DFT results

According to ωB97M-V//ωB97X-D3(BJ), the gas-phase dissociation RhCp(CO)(PMe3)⁺ → RhCp(PMe3)⁺ + CO (remark: not checked against measurements) has a 0 K dissociation energy of 1.72 eV.

According to scalar-relativistic MP2, an isolated pair of neutral P and Os atoms (lowest electronic state found, head-on collision, by centre-of-mass energy) (remark: not checked against measurements; lacks spin-orbit coupling, which matters here) has a distance of closest approach r0 at E = 1 eV of 1.597 Å, a distance of closest approach r0 at E = 3 eV of 1.550 Å, a distance of closest approach r0 at E = 10 eV of 1.445 Å, a distance of closest approach r0 at E = 30 eV of 1.275 Å, a distance of closest approach r0 at E = 100 eV of 1.037 Å and a distance of closest approach r0 at E = 300 eV of 0.811 Å.

At the PBEsol ΔSCF on r²SCAN+rVV10 geometries level, a surface C atom (bonded to 3 H, and to O of the adsorbate; 1.2 Å below the adsorbate-free surface's top heavy atom) beside reacted H2O2 (split into CH4O (with CH3 from the slab, with no bond to the surface) and OH (on Si)) on trimethylsilylated α-cristobalite SiO₂(101) (2.4 OSiMe3/nm², 2.4 OH/nm²) (coverage 0.61 per nm²) (remark: its lab check passed, but had no case like this; one of several forms of this termination; other products may be lower) shows an EB(C 1s) (adsorbate-free surface E_vac = 0, calibrated to one experimental line) of 290.81 eV.

At the rev-vdW-DF2//r²SCAN+rVV10 level, the reaction SiHCl3(g) → SiHCl2* + Cl* (dissociative adsorption; the two halves go to facing atoms of two dimer rows) at whichever two nearby dimer atoms give the lowest path (bare Si and bare Si) on clean Ge(001)-2×1, with its top layer of Si (2.56 nm² cell) (remark: r2SCAN+rVV10 missed its lab check on barriers; a barrierless path may exist) shows an Ea from the adsorbed state of 0.19 eV, an apparent barrier referenced to separated reactants of -0.23 eV, a reverse reaction barrier of 1.44 eV and a maximum uphill energy along the reaction pathway, from any state to any later one of 0.19 eV.

At the vdW-DF2 level, Cl₂/c-TaN(100), clean surface, distorted (coverage 0.65 per nm², reacted: split into 2 × Cl (on Ta), 1 Cl-Cl bond opened) (remark: the thin slab distorts; the surface is metastable, as it has a lower form) shows a min. d(Cl–Ta), adsorbate Cl to surface Ta of 2.38 Å.

According to ωB97X-D3(BJ), gaseous CoCl(NH2)⁻ (triplet, anion of: amidochlorocobalt) has a zero point energy (ZPE) of 0.665 eV, a lowest normal-mode frequency (harmonic) of 121 1/cm and a maximum harmonic wavenumber ν̃_max of 3580 1/cm.

According to HSE06-D3(BJ)//r²SCAN+rVV10 with a ωB97M-V cluster correction, the etch step (*C)3SiH + HF(g) + HF(g) → (*C)3SiF + HF(g) + H2(g) (HF replacing H, with a second HF as the proton's relay) on (0001) face of 4H-SiC with one hydrogen atom bonded to every surface silicon atom (0.98 nm² cell) (remark: not checked against measurements; on the hexagonally stacked one of this polytype's two terraces) has a total adsorption energy of the two co-adsorbed reactants (negative for exothermic adsorption) of -0.41 eV, an E(separated products) − E(separated reactants) of -1.29 eV, a ΔE (separated reactants → adsorbed products) of -1.57 eV and a combined desorption energy of the two volatile products of 0.28 eV.

According to RPBE on rescaled rev-vdW-DF2 geometries, Sn in place of one Si atom 2.1 Å below the Ru/Si-terminated CsCl-type RuSi(110) surface (remark: the same calculation in rev-vdW-DF2 missed its lab check on pure metals) has an energy change on replacing one silicon atom with tin (source: solid α-tin, sink: solid silicon) of 2.33 eV and a segregation energy relative to the equivalent site 4.2 Å below the surface (negative if this site is favored) of 0.00 eV.

According to r²SCAN-D4//ωB97X-D3(BJ), the gas-phase dissociation OSiMe3 → SiMe3 + O (parent molecule: trimethylsiloxyl radical) (remark: not checked against measurements) has a bond dissociation energy (BDE) at 0 K of 5.00 eV.

At the HSE06 (partly with r²SCAN force constants) + T-matrix and Boltzmann transport level, the point defect As_Sn in tetragonal rutile tin(IV) oxide (charge +1, no free-carrier scattering, 1e20 defects/cm³) (remark: the same calculation in r2SCAN missed its lab check on dopants that give free carriers; the defect's scattering is probably a little low) shows a mean defect scattering rate of 1.5 THz phonons of 0.36 ns⁻¹, a mean defect scattering rate of 2 THz phonons of 1.3 ns⁻¹, a mean defect scattering rate of 3 THz phonons of 14 ns⁻¹, a mean defect scattering rate of 4 THz phonons of 41 ns⁻¹, a mean defect scattering rate of 6 THz phonons of 69 ns⁻¹ and a mean defect scattering rate of 8 THz phonons of 92 ns⁻¹.

According to GGA-PBEsol, the Σ41 (910)[001] symmetric tilt grain boundary in bcc W (remark: the same calculation in r2SCAN missed its lab check; may depend on the cell's size) has a σGB (grain boundary energy) of 1.919 J/m².

At the r²SCAN+rVV10 level, the reaction Si-H* + SiH(NMe2)3 → Si-SiH(NMe2)2* + HNMe2 (ligand exchange on a hydrogen-ended surface) on Si(100)-(2×1), with one H on each dimer atom (1.18 nm² cell) shows a new Si-Si bond length in the product of 2.36 Å.

At the r²SCAN+rVV10 level, WOCl₄ on clean Co(0001) (coverage 1.19 per nm², intact) (remark: partly dissociated, with a bond stretched by over 18%; at best metastable, as a reacted form is lower in r2SCAN+rVV10) shows a min. d(W–Co), adsorbate W to surface Co of 2.52 Å, a min. d(Cl–Co), adsorbate Cl to surface Co of 2.31 Å, a min. d(O–Co), adsorbate O to surface Co of 2.08 Å, a maximum change in W–Cl bond length upon adsorption of 0.536 Å and a maximum change in W–O bond length upon adsorption of 0.058 Å.

At the transition-state theory on r²SCAN+rVV10 level, the reaction Si-Si + HF → Si-F + H-Si of one molecule with one Si-Si bond in a-Si:H (10% H, H₁₂Si₁₀₈ cell) (at one 2.43 Å bond picked for a low product, with the attacked Si bonded to 4 Si, and the leaving Si to 4 Si at angles of 62°, 91° and 119° to the bond) (remark: not checked against measurements; a learned potential made the glass; other bonds change too; the highest of 2 saddles; no tunnelling or back reaction) shows a log10 of the pre-exponential factor in s⁻¹ at 25 °C, including the zero-point contribution of 14.1, a log₁₀ k (k in s⁻¹, from the reactant complex, 400 °C) of 11.1, a log10 of the pre-exponential factor in s⁻¹ at 400 °C, including the zero-point contribution of 13.2, a log₁₀ k (k in s⁻¹, from the reactant complex, 900 °C) of 11.8 and a log10 of the pre-exponential factor in s⁻¹ at 900 °C, including the zero-point contribution of 13.0.

According to RPBE, bcc Mo Σ5 (310)[001] symmetrical tilt grain boundary with Re impurity (one solute atom per 0.78 nm²) (remark: only its sign in r2SCAN was checked against measurements) has a Rice-Wang change in work of separation per solute atom, solute at its most stable site on either fracture surface (negative if embrittling) of 0.17 eV.

At the r²SCAN+rVV10 level, the etch step ClF3(g) → ClF (on 1 N) + 2 F (each on 1 Al) (ClF3 breaking its Cl-F bond) on clean (101̄0) facet of AlN (0.93 nm² cell) shows a calculated HOMO–LUMO gap of the thin slab before the step, including surface states of 3.12 eV and a calculated thin-slab band gap including surface states with the products adsorbed of 0.86 eV.